Calculated properties

- bare TiN(100), reaction [C4H10O3P]* + Mo(CO)6 → [C4H10O3P]Mo(CO)5* + CO at a full inhibitor layer of butylphosphonic acid (bound by BuPO3H2 → PC4H10O3* + ½ H2; 5.6 per nm²), less one molecule per cell,, 1.78 nm² cell, gas at 10 Pa: transition-state theory on optB88-vdW//r2SCAN+rVV10 (remark: not checked against measurements; from a constrained structure, not a true saddle; its electronic state is in doubt; with estimated vibrations) Arrhenius activation energy for reaction from the adsorbed state (250 °C) 3.85 eV, log10 k<sub>fwd</sub> (k<sub>fwd</sub> in s⁻¹, adsorbed reactant) at 250 °C -26.5
- amorphous HfO<sub>2</sub> film surface with an areal OH density of 6.7/nm², reaction [C2H2N3]* + HfCl4 → Cl* + [C2H2N3]HfCl3* at a full inhibitor layer of 1,2,4-triazole (bound by triazole + OH* → C2H2N3* + H2O; 4.2 per nm²), surface cell area 1.19 nm², p = 10 Pa: transition-state theory on ωB97M-V//r2SCAN+rVV10 (remark: not checked against measurements; from a constrained structure, not a true saddle; one patch of a glass that a learned potential made; with estimated vibrations) Arrhenius activation energy for reaction from the adsorbed state (250 °C) 0.47 eV, log10 k<sub>fwd</sub> (k<sub>fwd</sub> in s⁻¹, adsorbed reactant) at 250 °C 8.6, log10 k<sub>r</sub> (reverse reaction, k<sub>r</sub> in s⁻¹) at 250 °C 8.6, log10(forward TOF / s⁻¹) at 250 °C, without the back reaction 4.1
- methylated a-SiO<sub>2</sub> (SiOCH model) with 2.8 Si-CH<sub>3</sub> and 1.4 OH per nm², reaction O-H* + Cu(dmap)2 → O-Cu(dmap)* + Hdmap (Cu(dmap)2 = bis(1-dimethylamino-2-propoxo)copper), surface cell area 1.45 nm², p = 10 Pa: transition-state theory on rev-vdW-DF2//r2SCAN+rVV10 (remark: this method missed its lab check on sticking probabilities; one patch of a glass that a learned potential made; the slab may have a lower form) Arrhenius activation energy for reaction from the adsorbed state (250 °C) 0.51 eV, log10 k<sub>fwd</sub> (k<sub>fwd</sub> in s⁻¹, adsorbed reactant) at 250 °C 7.8, log10 k<sub>r</sub> (reverse reaction, k<sub>r</sub> in s⁻¹) at 250 °C 11.8, log10 of the probability of reaction per gas-surface collision at 250 °C -0.4